At the r²SCAN with half a core hole level, an O atom (neighbours Ga at 1.93 Å (which has 4 O), In at 2.16 Å (5 O), In at 2.17 Å (6 O), In at 2.34 Å (6 O); 2.5 Å from the defect) at an O vacancy (charge 0; the missing O was bonded to 3 In and 1 Ga; nearest metals In at 1.8 Å, In at 2.0 Å, In at 2.2 Å, Ga at 2.4 Å and Ga at 3.3 Å) in a-InGaZnO4 (spectral broadening 1 eV, measured ZnO peak used as the energy calibration standard) (remark: such values missed their lab check; a learned potential made the glass) shows an onset of the O K-edge absorption (where the cross-section reaches 0.25 Mb) of 531.66 eV, a centroid of the O K-edge absorption (over 528 to 548 eV) of 538.64 eV, a peak energy of the O K-edge absorption (1st of 3 peaks) of 534.4 eV, a peak energy of the O K-edge absorption (2nd of 3 peaks) of 538.4 eV and a peak energy of the O K-edge absorption (3rd of 3 peaks) of 539.9 eV.
According to optB88-vdW//r²SCAN+rVV10, the reaction O-H* + Ru(tmm)(CO)3 → O-Ru(CO)3(tmm·H)* (Ru(tmm)(CO)3 = tricarbonyl(trimethylenemethane)ruthenium) at a full inhibitor layer of 2,2,6,6-tetramethyl-3,5-heptanedione (enol) (bound by Hthd + OH* → C11H19O2* + H2O; 1.4 per nm²), less one molecule per cell, on amorphous SiO2 with 4.1 OH/nm² (1.45 nm² surface unit cell) (remark: not checked against measurements; one patch of a glass that a learned potential made; the slab has a lower form) has a transition-state energy (relative to the separated reactants) of 0.01 eV, an activation barrier (from the adsorbed state) of 1.05 eV, a shift of the transition-state energy by the inhibitor (inhibited less uninhibited surface, each at its best site) of 0.11 eV and a reaction energy (from the separated reactants to the adsorbed products) of -1.16 eV.